Formula, Symmetry, System, Functional, Result, expt.
YTiZr2, P3m1, -1.5% biaxial strain in the (0001) plane, PBE, a-axis length 3.208 Å; c 31.34 Å; theoretical density 5.691 g cm⁻³; average nearest-neighbor distance ⟨d_NN⟩ 3.067 Å; minimum first-shell distance around Zr 2.983 Å; maximum first-shell Zr–neighbour separation r_max 3.452 Å, -
ordered Ta₀.₅Nb₀.₅As₀.₅P₀.₅, #44, -, r2SCAN, a-axis length 3.377 Å; unit cell dimension b 3.403 Å; c 11.60 Å; theoretical density 9.460 g cm⁻³; average nearest-neighbor distance ⟨d_NN⟩ 2.555 Å; minimum first-shell distance around Nb 2.565 Å, -
HfTi3Ge2Si6, P2, +1.5% biaxial strain in the (001) plane, PBE, a-axis length 5.005 Å; unit cell dimension b 8.595 Å; c 5.025 Å; theoretical density 5.633 g cm⁻³; average nearest-neighbor distance ⟨d_NN⟩ 2.601 Å; minimum first-shell distance around Si 2.577 Å, -
tsumoite (BiTe), -, -1% biaxial strain in the (0001) plane, PBE+D3(BJ), a-axis length 4.373 Å; c 24.05 Å; theoretical density 8.417 g cm⁻³; average nearest-neighbor distance ⟨d_NN⟩ 3.089 Å; minimum first-shell distance around Te 3.061 Å; maximum first-shell Te–neighbour separation r_max 3.237 Å, "unstrained BiTe (P-3m1): a = 6.47 Å (298 K); unstrained BiTe (tsumoite, P-3m1): density = 8.23 g/cm³"